Calculated properties

Q: What does r²SCAN give for V2P (Pmmn)?
A: The mean atomic volume is 12.7 Å^3/atom.

Q: What does r²SCAN give for NaGaTi2O6 (Pmm2)?
A: The formation energy per atom is -2.79 eV atom⁻¹.

Q: What does GGA-PBE give for CaTbMg<sub>2</sub> (Fm-3m, #225)?
A: The D<sub>calc</sub> is 3.53 g/cc, the energy relative to competing phases is 24 meV per atom and the Fermi-level density of states is 1.00 per eV per atom.

Task: estimate the r2SCAN+U+rVV10 result for FeBr<sub>2</sub> (Pnma, #62).
Answer: E(lowest non-altermagnetic order) − E(lowest altermagnetic order) 2.2 meV per magnetic atom

Q: What does GGA-PBE give for LiCoPdF6 (R3)?
A: The maximum local magnetic moment is 2.70 μB and the magnetization is 0.21 T.

Task: estimate the r2SCAN+rVV10 result for Tl<sub>2</sub>MnTe<sub>2</sub> (Ibam, #72).
Answer: total magnetic moment per atom 0.00 μB per atom

Task: estimate the r2SCAN+rVV10 result for FeO<sub>2</sub>H (P6<sub>3</sub>/mmc, #194).
Answer: D<sub>calc</sub> 4.19 g/cc, energy relative to competing phases 94 meV per atom and crystal binding energy relative to isolated atoms 4.63 eV atom⁻¹
Experimentally, FeO2H (goethite, Pnma) has a density of 4.37 g/cm³ (from specific gravity).

Q: What does HSE give for wurtzite AlN (P63mc)?
A: The theoretical direct band gap is 5.60 eV.
Experimentally, AlN (P63mc) has a band gap of 6.3 eV (hexagonal).

Task: estimate the r²SCAN result for AlCr<sub>3</sub>S<sub>6</sub> (Imm2, #44).
Answer: formation energy per atom -1.11 eV atom⁻¹

Q: What does r2SCAN+rVV10 give for CrSb<sub>2</sub> (Pnnm, #58)?
A: The D<sub>calc</sub> is 7.09 g/cc, the energy relative to competing phases is 15 meV per atom, the crystal binding energy relative to isolated atoms is 3.20 eV atom⁻¹ and the Fermi-level density of states is 0.24 per eV per atom.
Experimentally, CrSb2 (Pnnm) has a density of 7.25 g/cm³ (loellingite, 80 K).

Task: estimate the r²SCAN result for CsV<sub>3</sub>Bi<sub>4</sub>Sb (P6/mmm, #191).
Answer: formation energy per atom -0.24 eV atom⁻¹

Q: What does r2SCAN+rVV10 give for BaPtH6 (R-3)?
A: The total magnetic moment per atom is 0.00 μB per atom.

Task: estimate the an optimally tuned hybrid with spin-orbit coupling result for SrBe3O4 (P-62c).
Answer: theoretical band gap E<sub>g</sub> 7.18 eV

Q: What does r2SCAN+D4 give for P<sub>8</sub>O<sub>17</sub> (P1, #1)?
A: The D<sub>calc</sub> is 2.57 g/cc and the energy relative to competing phases is 72 meV per atom.

Q: What does GGA-PBE give for TaFe<sub>3</sub>B<sub>2</sub> (P6/mmm, #191) (spin polarisation off)?
A: The formation energy per atom is -0.37 eV atom⁻¹.

Task: estimate the r²SCAN result for Yb3Si5 (P-62m).
Answer: bulk elastic modulus 48 GPa

Task: estimate the r2SCAN+rVV10 result for PbMnCl6 (R-3m).
Answer: total magnetic moment per atom 0.00 μB per atom

Q: What does r²SCAN give for Na2AsF5 (P-1)?
A: The mean atomic volume is 14.8 Å^3/atom.

Task: estimate the r²SCAN result for Gd<sub>2</sub>InSn (I4/mmm, #139).
Answer: mean atomic volume 26.8 Å^3/atom

Q: What does r²SCAN give for SrFeH8 (Ccce)?
A: The theoretical band gap E<sub>g</sub> is 2.77 eV.

Q: What does r²SCAN give for KCr<sub>3</sub>As<sub>3</sub> (P2<sub>1</sub>/m, #11) (spin polarisation off)?
A: The formation energy per atom is -0.17 eV atom⁻¹.

Q: What does DD-RSH-CAM give for orthorhombic Ca<sub>2</sub>Si (Pnma, #62)?
A: The theoretical DD-RSH-CAM minimum direct gap minus fundamental gap is 0.00 eV.

Q: What does r²SCAN give for LiPt<sub>2</sub>In (Fm-3m, #225)?
A: The formation energy per atom is -0.62 eV atom⁻¹.

Task: estimate the r²SCAN result for Ba₂CuSbO₆ (Fm-3m).
Answer: total magnetic moment per atom 0.00 μB per atom

Q: What does r2SCAN+U give for Sr<sub>3</sub>Co<sub>2</sub>IrO<sub>9</sub> (P-3m1, #164)?
A: The formation energy per atom is -1.97 eV atom⁻¹.

Task: estimate the r2SCAN+rVV10 result for Na<sub>3</sub>I<sub>2</sub>Cl (P-3m1, #164).
Answer: formation energy per atom -1.67 eV atom⁻¹

Q: What does r²SCAN give for LiMnFe<sub>2</sub>S<sub>4</sub> (I-42m, #121)?
A: The maximum local magnetic moment is 4.04 μB and the magnetization is 0.29 T.

Q: What does r2SCAN+rVV10 give for BaV2Sb2 (I4/mmm) (no spin)?
A: The theoretical band gap E<sub>g</sub> is 0.00 eV.

Q: What does r²SCAN give for TaFe<sub>3</sub> (P6<sub>3</sub>/mmc, #194)?
A: The total magnetic moment per atom is 1.43 μB per atom.

Task: estimate the GGA-PBE result for Fe<sub>2</sub>CoRh (P4/mmm, #123).
Answer: maximum local magnetic moment 3.01 μB, magnetization 2.00 T, abs((N_↑ − N_↓)/(N_↑ + N_↓)) at E<sub>F</sub> 74 % and min(E<sub>non</sub>-FM) − E<sub>FM</sub> 101 meV per magnetic atom

Task: estimate the r2SCAN+U result for Tl<sub>4</sub>NiOF<sub>4</sub> (P4/nmm, #129).
Answer: maximum local magnetic moment 1.63 μB, magnetization 0.00 T and min(E<sub>non</sub>-FM) − E<sub>FM</sub> -26 meV per magnetic atom

Q: What does r²SCAN give for K<sub>3</sub>BP<sub>2</sub> (C2/c, #15)?
A: The D<sub>calc</sub> is 1.73 g/cc, the energy relative to competing phases is 20 meV per atom and the crystal binding energy relative to isolated atoms is 3.12 eV atom⁻¹.
Experiment gives K3BP2 (monoclinic) a density of 1.802 g/cm³ (single crystal, X-ray density).